We ran r²SCAN on HSE06 geometries on Ni on Al's site in wurtzite AlN (space group P63mc) (charge +1, spin 1, about C3v symmetry, nucleus: N with 4 Al at 1.89 to 1.90 Å, 4.76 Å from the atom with the most spin, mean of 3 alike) (remark: may be spin-contaminated) and found that its ¹⁴N NQCC is 0.40 MHz and its spin density integrated over the atom's Voronoi cell is -0.015 electrons.

We ran r²SCAN on HSE06 geometries on the S-N pair (S_P–N_P) in zinc blende GaP (charge 0, spin 1/2, about Cs symmetry, nucleus: N with 4 Ga at 2.03 to 2.05 Å, part of the defect, 2.05 Å from the atom with the most spin) (remark: this charge is never the stable one) and found that its ¹⁴N NQCC is -0.21 MHz and its spin density integrated over the atom's Voronoi cell is 0.096 electrons.

We ran PBEsol on HSE06 geometries on Re on Ga's site in wurtzite GaN (space group P63mc) (charge +1, spin 1/2, about Cs symmetry, nucleus: N with 1 Re at 1.93 Å and 3 Ga at 1.98 to 2.00 Å, 1.93 Å from the atom with the most spin, mean of 2 alike) (remark: the sign means little, as η is near 1) and found that its ¹⁴N NQCC is 0.32 MHz.

We ran r²SCAN on HSE06 geometries on Ge on Si's site next to P on Si's site in β-Si3N4 (space group P63/m) (charge 0, spin 1/2, about C1 symmetry, nucleus: N with 2 Si at 1.66 to 1.69 Å and 1 Ge at 1.88 Å, 1.88 Å from the atom with the most spin) (remark: this charge is never the stable one) and found that its ¹⁴N NQCC is -1.98 MHz and its spin density integrated over the atom's Voronoi cell is 0.150 electrons.

We ran r²SCAN on HSE06 geometries on the H-Mg pair (H_i–Mg_B) in hexagonal BN (at the measured lattice, charge -1, spin 1/2, about Cs symmetry, nucleus: N with 2 B at 1.39 to 1.40 Å and 1 Mg at 1.95 Å, 3.97 Å from the atom with the most spin, mean of 2 alike) (remark: this charge is never the stable one) and found that its ¹⁴N NQCC is -2.87 MHz and its spin density integrated over the atom's Voronoi cell is 0.002 electrons.

When the N-F pair (N_O–F_O) in sinoite (Si2N2O) (charge +1, spin 1/2, about Cs symmetry, nucleus: N with 3 Si at 1.68 to 1.74 Å, 2.64 Å from the atom with the most spin, mean of 2 alike) is calculated with r²SCAN on HSE06 geometries, the ¹⁴N NQCC is -1.69 MHz and the spin density integrated over the atom's Voronoi cell is 0.051 electrons.

When the N-N pair (N_O–N_O) in bixbyite In2O3 (space group #206) (charge +2, spin 1, about C2 symmetry, nucleus: N with 1 N at 1.29 Å and 3 In at 2.25 to 2.47 Å, part of the defect and with the most spin, mean of 2 alike) is calculated with r²SCAN on HSE06 geometries, the ¹⁴N NQCC is 0.92 MHz and the spin density integrated over the atom's Voronoi cell is 0.821 electrons.

When the N-Ge pair (N_O–Ge_Al) in α-Al2O3 (charge -1, spin 1/2, about C1 symmetry, nucleus: N with 1 Ge at 1.79 Å and 3 Al at 1.84 to 1.93 Å, part of the defect, 1.79 Å from the atom with the most spin) is calculated with r²SCAN on HSE06 geometries (remark: this charge is never the stable one), the ¹⁴N NQCC is 1.97 MHz and the spin density integrated over the atom's Voronoi cell is 0.098 electrons.

When Ta on Hf's site next to interstitial N in monoclinic HfO2 (space group P21/c) (charge -3, spin 1/2, about C1 symmetry, nucleus: N with 1 Ta at 2.10 Å, 3 Hf at 2.12 to 2.23 Å and 1 O at 2.38 Å, part of the defect, 2.1 Å from the atom with the most spin) is calculated with DD-PBE0 on HSE06 geometries (remark: the sign means little, as η is near 1), the ¹⁴N NQCC is -0.63 MHz.

We ran r²SCAN on HSE06 geometries on Al on Ge's site next to N on O's site in α-quartz GeO2 (space group P3121) (charge 0, spin 1, about C1 symmetry, nucleus: N with 1 Ge at 1.88 Å and 1 Al at 1.97 Å, part of the defect and with the most spin) and found that its ¹⁴N NQCC is -4.05 MHz and its spin density integrated over the atom's Voronoi cell is 1.799 electrons.

We ran r²SCAN on HSE06 geometries on the Ti-N pair (Ti_Mg–N_O) in rock salt MgO (charge +2, spin 1/2, about C2v symmetry, nucleus: N with 1 Ti at 2.00 Å and 5 Mg at 2.18 to 2.25 Å, part of the defect and with the most spin) and found that its ¹⁴N NQCC is 5.83 MHz and its spin density integrated over the atom's Voronoi cell is 0.711 electrons.